RPBE//r2SCAN+rVV10 gives the reaction Zr* + F* + Hacac(g) → Zr(acac)* + HF(g) at a top Zr atom (originally bonded to 6 F) on amorphous ZrF4 (1.39 nm² cell) (remark: not checked against measurements; one site of one small amorphous model) a reaction energy of the ligand uptake step of 0.31 eV.
HSE06 on r2SCAN+rVV10 geometries predicts that ZrO2 (polar orthorhombic Pca2₁) doped with Ca on 3.12% of the cation sublattice and charge-balanced by vacancies on 1.56% of O sites ((001) film, +2% biaxial strain, Zr31CaO63 SQS cell, homogeneous polarization switching with polar and spacer layers interchanged) (remark: not checked against measurements; the path passes a structure below both polar states; may be too low, as this method's own top may lie elsewhere) has a polarisation switching barrier of 7.9 meV per formula unit.
PBEsol ΔSCF on r2SCAN+rVV10 geometries gives a Cl atom (bonded to Ta of the surface) of reacted SiMe3Cl (split into C3H9Si (on Ta) and Cl (on Ta)) on bare, distorted (100) surface of cubic TaN (θ = 0.65 nm⁻²) (remark: not checked against measurements; the thin slab distorts; the surface is metastable, as it has a lower form; the slab is probably too thin, so it may be 0.4 eV off; other products may be lower) a core-level Cl 2p3/2 binding-energy shift (relative to Cl bonded to Si in gaseous SiMe3Cl, after adding the adsorbate-free surface's work function) of -3.40 eV.
optB88-vdW//rev-vdW-DF2 gives surface decomposition of SiHF2* to SiHF* + F* on the Si termination of tetragonal-phase MoSi2(112) (remark: the same calculation in rev-vdW-DF2 missed its lab check; the saddle is mainly another motion than the bond's breaking) a barrier height from the adsorbed reactant to the transition state of 0.47 eV.
a collision-limit estimate on ωB97M-V//PBE0-D3(BJ) gives the gas-phase reaction TaBr → Ta + Br (remark: not checked against measurements; spin-orbit coupling is treated only roughly; a ground state's spin is unsure) an upper-bound log10 k(p→∞) at 200 °C, with k in s⁻¹ of -21.0, an upper-bound log10 k(p→∞) at 300 °C, with k in s⁻¹ of -14.8 and an upper-bound log10 k(p→∞) at 400 °C, with k in s⁻¹ of -10.4.
GGA-PBEsol gives an individual O atom on the (111) surface of Pd (remark: the same calculation in r2SCAN+rVV10 missed its lab check on barriers) a hopping barrier along the easiest diffusion direction of 0.609 eV.
RPBE at r2SCAN's lattice predicts that interstitial Si in β-Si3N4 [P63/m] (charge +3, Cs symmetry, local vibrational mode: the 2nd highest of 2 found about its light atoms, mostly of atoms other than the defect's Si, in a phonon gap) (remark: its lab check passed, but had no case like this; further local modes may be missing; may lie within the host's longitudinal optical band) has an ω_harm of 756 cm⁻¹.
r2SCAN on r2SCAN+rVV10 geometries gives a C atom (in CF; bonded to F, and to N and Al of the surface) of reacted CF2 (split into CF (on Al and N) and F (on Al)) on clean (10-10) surface of AlN (θ = 1.08 nm⁻²) (remark: other products may be lower; less sure, as electrons probably drifted into a level that the hole pulls down) a Bader charge of C with the core hole (hole charge included) of 0.02 e and a change in adsorbate Bader electron population from the ground state to the core-hole state (overestimates electron transfer) of 1.44.
r2SCAN ΔSCF on HSE06 geometries gives an N atom (bonded to 1 H at 1.02 Å and 3 Ga at 1.93 Å; 0.9 Å into the GaN from the interface at the N face (000-1) of GaN) in a stack of GaN/SiO2 heterostructure formed on the polar surfaces of GaN (remark: atoms' shifts narrowly missed their lab check; one small model of the interface) a N 1s XPS peak shift toward higher binding energy from the average position inside the GaN of 0.60 eV.
ωB97M-V//r2SCAN+rVV10 gives BF3 adsorbate on a bare β-Ga2O3(010) slab (undissociated, 0.73 molecules/nm²) (remark: not checked against measurements; the surface is metastable, as it has a lower form) an adsorption energy (negative if bound) of -2.53 eV.
rev-vdW-DF2 gives an ordered monolayer of the thiol C10H5F17S (R-SH → RS* + H*, R = 1H,1H,2H,2H-perfluorodecyl, H* on a surface anion) on clean α-Al2O3(0001) surface (grafting density 2.04 molecules/nm², 2 per simulation cell) (remark: this kind of calculation missed its lab check; such tilts were far too large; a surface atom has sunk, which raises the work function, and another form may be as low) a mean chain tilt from the substrate normal of 57 degrees.
r²SCAN gives cobalt disilicide [Fm-3m, no. 225] (fluorite-type structure, in uniaxial strain normal to (100), lateral lattice held) (remark: run without spin, though a magnetic state lies lower at the highest stress) a spacing of the Si-Si neighbours stretched most by the load at 15% strain in tension of 3.055 Å, a spacing of the Si-Si neighbours stretched most by the load at 18% strain in tension of 3.135 Å, a spacing of the Si-Si neighbours stretched most by the load at 21% strain in tension of 3.214 Å and a spacing of the Si-Si neighbours stretched most by the load at 24% strain in tension of 3.294 Å.